[HSE06 ΔSCF on r²SCAN geometries] a-In–Ga–Zn–O with cation ratio In:Ga:Zn = 3:1:1, In atom (neighbours O at 2.08, 2.20, 2.22, 2.25 and 2.46 Å; H at 1.79 Å; nearest metal Zn at 2.87 Å; 1.79 Å from the defect) at interstitial H (charge -1; as H on metal; nearest metals In at 1.8 Å, Zn at 1.9 Å, Ga at 2.7 Å, In at 2.9 Å and In at 3.3 Å) (remark: not checked against measurements; a learned potential made the glass; usually not the lowest form at this charge; without the cell's charged background, about 0.2 eV higher per unit of positive charge): core-level In 3d binding-energy shift (relative to its element's mean in the defect-free film) = -0.37 eV
[r²SCAN with HSE06 band edges] ZnInGaO4 [R3m], Gd on Zn's site, with the pure elements as reservoirs (remark: the guest's 4f shell is frozen; not checked against measurements): formation energy with Fermi level in mid gap = -5.07 eV, most stable charge with Fermi level in mid gap = 1 e
[TASK] As vacancy near the interface of Al2O3 on cation-terminated In0.5Ga0.5As(001), 4.8 Å into the In0.5Ga0.5As from interface 2, the lower cation-terminated (001) face of In0.5Ga0.5As against Al2O3, at a site bonded to 2 Ga + 2 In (remark: one site in one model; the defect moves or rebonds away from this site; includes a wider rearrangement of the stack; not converged with the cell's size; the same calculation in HSE06 missed its lab check): effective correlation energy U (charge -2) = -0.30 eV
[GGA-PBEsol] Hf-doped wurtzite AlN with Hf on 6.25% of cation sites and charge-compensating vacancies on 2.08% of cation sites, (0001) film at +1% biaxial strain, one quasi-random Al44Hf3N48 cell, single domain (remark: the same calculation in r2SCAN+rVV10 missed its lab check): piezoelectric constant d33,f of a clamped film (along its normal) = 7.72 pm/V
[r²SCAN-D4//ωB97X-D3(BJ)] gaseous TaOI, name: iodooxotantalum (remark: the singlet is spin-contaminated, so the true gap may differ much; a ground state's spin is unsure): electronic energy of the singlet relative to the triplet = 0.08 eV
[r²SCAN+rVV10] periodic (110) heterostructure of alternating SrTiO3 and CaTiO3 perovskite layers, 1 and 1 cation planes in turn, stress-free (remark: not checked against measurements): energy relative to 0.5 perovskite SrTiO3 + 0.5 perovskite CaTiO3 = 47.2 meV per formula unit
[r²SCAN+rVV10//rev-vdW-DF2] conversion of adsorbed CH3 and adsorbed oxygen into adsorbed CH2 and adsorbed OH on Mo(111) (remark: the same calculation in rev-vdW-DF2 missed its lab check): activation barrier from the separately adsorbed reactants = 1.12 eV
[r²SCAN] amorphous gallium-zinc oxide (1:1 Ga:Zn), Ga atom (neighbours O at 1.83, 1.91, 1.92 and 1.95 Å; nearest metal Zn at 2.78 Å; 1.81 Å from the defect) at an O vacancy (charge +1; the missing O was bonded to 2 Ga and 2 Zn; nearest metals Ga at 1.8 Å, Ga at 1.8 Å, Zn at 2.3 Å, Zn at 2.4 Å and Zn at 3.5 Å) (remark: a learned potential made the glass; this form is never the stable one in HSE06): net s spin on the atom (in its PAW sphere) = 0.010 electrons, net p spin on the atom (in its PAW sphere) = 0.010 electrons, net d spin on the atom (in its PAW sphere) = 0.007 electrons
[HSE] diamond cubic elemental silicon [Fd-3m, No. 227], osmium interstitial defect, charge +1, spin 1/2, about D2d symmetry, nucleus: Si with 4 Si at 2.35 to 2.36 Å, 4.53 Å from the atom with the most spin, mean of 4 alike (remark: sensitive to the k-mesh): net spin on the atom (in its Voronoi cell) = 0.018 electrons, net s spin on the atom (in its PAW sphere) = 0.003 electrons, net p spin on the atom (in its PAW sphere) = 0.006 electrons
[harmonic transition-state theory on optB88-vdW//rev-vdW-DF2] reaction MoO* → Mo* + O* on Mo/Si-terminated tetragonal MoSi2(110) (remark: the same calculation in rev-vdW-DF2 missed its lab check on barriers; only an estimate, as no saddle converged): log10 of the forward rate constant in s⁻¹ (200 °C) = 5.2, log10 of the forward rate constant in s⁻¹ (300 °C) = 6.5, log10 of the forward rate constant in s⁻¹ (400 °C) = 7.4, log10 of the backward rate constant in s⁻¹ (300 °C, per site at unit coverages) = 7.9
[r²SCAN + spin-orbit coupling] tetragonal Mg2Ir5GaB2 [P4/mbm, No. 127], r2SCAN structure: product ρλ of resistivity and mean free path (constant mean free path, along a) = 30.0 ×10⁻¹⁶ Ω m², product ρλ of resistivity and mean free path (constant mean free path, along c) = 11.5 ×10⁻¹⁶ Ω m², product ρλ of resistivity and mean free path (constant mean free path, from the conductivity's mean over directions) = 19.5 ×10⁻¹⁶ Ω m²
[HSE06 on r²SCAN geometries] a-In–Ga–Zn–O with cation ratio In:Ga:Zn = 5:1:3, O atom (bonded to 2 In and 1 Zn at 1.91 to 2.13 Å), defect-free, quenched sample 3 (remark: such values missed their lab check; a learned potential made the glass): quadrupole coupling C_Q of ¹⁷O = 3.59 MHz